First-principles data

r2SCAN predicts that the (100) surface of Ag2CdSnSe3S (space group P1) has an E_surf of 0.33 J/m².